Computed values

At the HISS level, Y3MnAl3SiGe (P-6) (no spin) shows a density of states within about 0.4 eV of the Fermi level of 0.603 states/eV per atom.

According to DFT-PBEsol, monoclinic As2Ga3P (C2/c) has a density of states within about 0.4 eV of the Fermi level of 0.468 states/eV per atom and an energy relative to the C2/m order with 56% unlike pairs of -1.345 meV/atom.

According to r2SCAN+D3(BJ), tetragonal NbRu2Ti2V2Zr (P-4m2) has a density of states within about 0.4 eV of the Fermi level of 0.769 states/eV per atom and a largest spin moment on one atom of 1.942 μB.

According to DFT (r2SCAN), W4ReMo3Sn4 (Amm2) (-1.5% biaxial strain in the (100) plane) has a density of states within about 0.4 eV of the Fermi level of 0.393 states/eV per atom, an energy relative to the unstrained cell of 9.524 meV/atom and a mean in-plane stress, positive in tension of -5.728 GPa.

At the DFT (LDA) level, Ti2FeIr2CuGa2 (P-4m2) (P-4m2 order with 100% unlike pairs) shows a density of states within about 0.4 eV of the Fermi level of 0.583 states/eV per atom.

According to DFT (LDA), Pb4GeSi7 (P3m1) (at 8 GPa) has a density of states within about 0.4 eV of the Fermi level of 0.295 states/eV per atom.

At the DFT (r2SCAN) level, SrCu2O3 (Pmmn) shows a density of states within about 0.4 eV of the Fermi level of 0.293 states/eV per atom.

According to DFT-PBEsol, Ir3CuAl4 (P4/mmm) has a density of states within about 0.4 eV of the Fermi level of 0.217 states/eV per atom.

In the lab, unstrained MnN (θ, tetragonally distorted rocksalt, I4/mmm) shows an ordered moment of 3.3 μB (for Mn, 298 K, neutron powder diffraction). According to DFT (LDA), tetragonal MnN (I4/mmm) (+2% biaxial strain in the (001) plane) has a density of states within about 0.4 eV of the Fermi level of 0.698 states/eV per atom, a largest spin moment on one atom of 2.477 μB, a magnetocrystalline anisotropy (positive for an easy axis) of 0.003 meV/atom, a magnetocrystalline anisotropy per volume (positive for an easy axis) of 0.067 MJ/m³, an orbital moment of the most magnetic element of -0.001 μB and an energy relative to the unstrained cell of 10.03 meV/atom.

According to PBEsol+SOC, rhombohedral Ce2Zn17 (R-3m) has a density of states within about 0.4 eV of the Fermi level of 0.986 states/eV per atom, a largest spin moment on one atom of 0.523 μB and a largest orbital moment on one atom, in size of 0.540 μB.

According to DFT-PBEsol, monoclinic Ni5O3S5 (Cm) has a density of states within about 0.4 eV of the Fermi level of 0.602 states/eV per atom.

At the BEEF-vdW level, tetragonal RhTi4Zn (P4/nmm) (at 16 GPa) shows a density of states within about 0.4 eV of the Fermi level of 0.696 states/eV per atom.